{"compound": "CsGaSb₃As", "space_group": "Pnma, orthorhombic", "method": "HSE06 hybrid DFT", "computed direct band gap [eV]": 1.11}
{"compound": "SrOs₂O₆", "space_group": "P-31m, trigonal", "method": "r2SCAN meta-GGA", "incompressibility [GPa]": 105}
{"compound": "Co₄SiO₈", "space_group": "F-43m, cubic", "method": "r2SCAN+U", "magnetization M [Bohr magnetons per atom]": 0.00}
{"compound": "TlGaF₆", "space_group": "R-3, rhombohedral", "method": "HSE06 with spin-orbit coupling where it matters, at 300 K", "conduction-band DOS effective mass from HSE06 [m₀]": 0.57}
{"compound": "La₂Si₂O", "space_group": "Pmmn, orthorhombic", "method": "r2SCAN meta-GGA", "magnetization M [Bohr magnetons per atom]": 0.00}
{"compound": "Ba3SrSc2Ta2O12", "space_group": "P42/mcm", "method": "r2SCAN meta-GGA", "density [g/cm3]": 6.88, "decomposition energy ΔEd (compound minus competing phases) [meV per atom]": 6, "atomisation energy per atom [eV atom⁻¹]": 6.79}
{"compound": "Ra2SiO4", "space_group": "Pnma", "system": "(001) surface", "method": "r2SCAN meta-GGA", "specific surface energy [J m-2]": 0.63}
{"compound": "Ba₆CeO₈", "space_group": "Fm-3m, cubic", "method": "r2SCAN meta-GGA", "magnetization M [Bohr magnetons per atom]": 0.00}
{"compound": "α-LiAlO2", "space_group": "R-3m", "method": "r2SCAN+rVV10", "incompressibility [GPa]": 159}
{"compound": "NbMo₂Ga", "space_group": "Fm-3m, cubic", "method": "r2SCAN meta-GGA", "elastic shear modulus [GPa]": 37.7, "Young's modulus (Y) [GPa]": 107}
{"compound": "Ba₁₆CuZn₃Ga₄N₁₆", "space_group": "Pmmm, orthorhombic", "system": "(110) facet", "method": "r2SCAN+rVV10", "specific surface energy [J m-2]": 0.56}
{"compound": "germanium(IV) nitride", "space_group": "P31c, trigonal", "method": "r2SCAN meta-GGA", "elastic shear modulus [GPa]": 99, "Young's modulus (Y) [GPa]": 253, "lab value": "Ge3N4 (γ, spinel, Fd-3m): shear modulus 141 GPa (nanoindentation)"}